DFT results

r²SCAN+U gives UHg3Te2Br6 (C2/m, #12) an average Bader volume of Hg of 30.1 Å³, an average Bader volume of U of 20.1 Å³, an average Bader volume of Te of 36.2 Å³ and an average Bader volume of Br of 39.1 Å³.
r²SCAN gives Fe3Y2Ge5 (Ibam, #72) an average Bader volume of Y of 15.0 Å³, an average Bader volume of Fe of 13.8 Å³ and an average Bader volume of Ge of 19.0 Å³.
r²SCAN predicts that GaCrTi2 (P4/mmm, #123) has an average Bader volume of Ti of 11.2 Å³, an average Bader volume of Cr of 16.9 Å³ and an average Bader volume of Ga of 19.9 Å³.
r²SCAN+rVV10 predicts that C5H3ClCuNS (P2_1/c, #14) has an average Bader volume of Cu of 13.4 Å³, an average Bader volume of C of 9.8 Å³, an average Bader volume of N of 12.7 Å³, an average Bader volume of H of 5.6 Å³, an average Bader volume of S of 21.3 Å³ and an average Bader volume of Cl of 28.6 Å³.
r²SCAN+rVV10 predicts that Nd3K3P4S16 (C2/c, #15) has an average Bader volume of K of 21.3 Å³, an average Bader volume of Nd of 18.7 Å³, an average Bader volume of P of 10.0 Å³ and an average Bader volume of S of 31.2 Å³.
r²SCAN gives La4N3F (Cmmm, #65) an average Bader volume of La of 21.1 Å³, an average Bader volume of N of 16.4 Å³ and an average Bader volume of F of 12.7 Å³.
r²SCAN+U gives V4CaO6 (P2_1/m, #11) an average Bader volume of Ca of 10.8 Å³, an average Bader volume of V of 8.6 Å³ and an average Bader volume of O of 11.7 Å³.
r²SCAN+U gives RuCo2Sr6O12 (C2/m, #12) an average Bader volume of Sr of 16.1 Å³, an average Bader volume of Co of 7.1 Å³, an average Bader volume of Ru of 9.3 Å³ and an average Bader volume of O of 13.2 Å³.
r²SCAN+rVV10 predicts that CuIn2Se4 (C2/m) has an average Bader volume of Cu of 13.2 Å³, an average Bader volume of In of 18.8 Å³ and an average Bader volume of Se of 28.4 Å³.
r²SCAN predicts that Zn8Hf (I4/mmm, #139) has an average Bader volume of Hf of 15.3 Å³ and an average Bader volume of Zn of 14.9 Å³.
r²SCAN gives Co3La8 (R-3, #148) an average Bader volume of La of 32.0 Å³ and an average Bader volume of Co of 26.8 Å³.
r²SCAN predicts that AuSbOS (P2_1, #4) has an average Bader volume of Au of 28.6 Å³, an average Bader volume of Sb of 24.9 Å³, an average Bader volume of O of 15.5 Å³ and an average Bader volume of S of 23.1 Å³.
r²SCAN gives MnNi2Ge (P4/mmm, #123) an average Bader volume of Ni of 11.9 Å³, an average Bader volume of Mn of 10.3 Å³ and an average Bader volume of Ge of 14.2 Å³.
r²SCAN+U gives WMnZnO6 (P4_2nm, #102) an average Bader volume of Zn of 8.4 Å³, an average Bader volume of Mn of 6.6 Å³, an average Bader volume of W of 8.5 Å³ and an average Bader volume of O of 11.6 Å³.
r²SCAN gives Cu5Si2S7 (Cc) an average Bader volume of Cu of 13.3 Å³, an average Bader volume of Si of 6.3 Å³ and an average Bader volume of S of 23.6 Å³.
r²SCAN+rVV10 gives SnSb4Se7 (P-3m1, #164) an average Bader volume of Sn of 22.6 Å³, an average Bader volume of Sb of 22.7 Å³ and an average Bader volume of Se of 30.3 Å³.